First-principles data

formula	symmetry	case	method	remark	isotropic hyperfine constant a(²⁹Si) [MHz]	anisotropic ²⁹Si hyperfine constant b (A∥ = a + 2b) [MHz]
diamond cubic elemental silicon	No. 227	substitutional Y dopant (YSi), charge 0, spin 1/2, about C1 symmetry, nucleus: Si with 3 Si at 2.30 to 2.34 Å and 1 Y at 2.70 Å, 5.12 Å from the atom with the most spin	r2SCAN on HSE06 geometries	sensitive to the k-mesh; the isotropic part lacks core polarization	-24.9	-11.2